Simulation summary

Crystal; Method; Result
atom of phosphorus inserted among 3 Zr and 3 Si neighbours in a void of the amorphous Zr₀.₅₀Si₀.₅₀ contact film on Si (sample no. 2, site no. 2); r2SCAN (VASP, relaxed, k points: 4); "energy change on segregation from the bulk -1.42 eV; electron Schottky barrier shift Δφ_Bn 0.221 eV; volume change on adding the dopant -3.73 Å³"
boron dopant replacing silicon at site 4 of atomic plane 2 (coordinated by 4 Si) at the interface between silicon and amorphous Pt₀.₅₀Si₀.₅₀, sample 2; HSE06 + SOC; "energy change on segregation from the bulk -0.4 eV; electron Schottky barrier shift Δφ_Bn 0.229 eV"